| Formula | Symmetry | System | Theory | Result |
|---|---|---|---|---|
| Sr₂MgReO₆ | Fm3̄m, #225 | - | PBE | D(E) averaged from about 0.2 eV below to about 0.2 eV above EF 0.368 states/eV per atom; DOS spin polarization near EF 75.78 %; maximum spin magnetic moment on a single atom 0.734 Bohr magnetons |
| NbWS3Te | P3m1 | +1.6% biaxial strain in the (0001) plane | r2SCAN | D(E) averaged from about 0.2 eV below to about 0.2 eV above EF 0.465 states/eV per atom |
| ZrPt₂NiSi₄ | Pm, #6 | [001] axis strained by +2.4%, remaining dimensions unchanged | PBEsol | D(E) averaged from about 0.2 eV below to about 0.2 eV above EF 0.552 states/eV per atom; ΔE vs. the undeformed cell 5.251 meV per atom; uniaxial tensile stress (negative in compression) 4.469 GPa |
| Ni₄AgCuSn₂ | R3̄m, #166 | biaxial ε∥ = +0.75%, (101̄0) plane | PBEsol | D(E) averaged from about 0.2 eV below to about 0.2 eV above EF 0.583 states/eV per atom |